Computed values

FeCrScSi2 (Pbcm, orthorhombic) was studied in r2SCAN, where its magnetization M equals 0.00 μB per atom.

Ir2FeMn (I4/mmm, tetragonal) was studied in r2SCAN, where its largest atom-resolved magnetic moment equals 3.49 μ_B, its μ_0M_s equals 0.00 T, its spin polarization ratio at the Fermi energy (absolute value) equals 0.0 % and its min(E_non-FM) − EFM equals -69.9 meV per magnetic atom.

Within HSE06, PbRbF3 (P213, cubic) is found to have a computed direct band gap of 5.69 eV.

Ba5H2Se3F10 (P1, triclinic) was studied in derived from G0W0 from HSE06, where its G0W0 correction to the HSE06 band gap equals 1.18 eV.